According to DFT-PBE, diamond cubic Si has a VRH shear modulus G of 65.35 GPa, a Young's modulus E in the Hill approximation of 157.1 GPa, a C11 of 155.3 GPa, a C12 of 54.25 GPa, a C44 of 77.62 GPa and a ν (Hill average) of 0.202. When it is measured, the shear modulus is 66.2 GPa, the Young's modulus is 179 GPa, the C11 is 165.6 GPa (300 K), the C12 is 63.9 GPa (cubic, single crystal, 298 K), the C44 is 80 GPa (cubic) and the Poisson's ratio is 0.28 (298 K).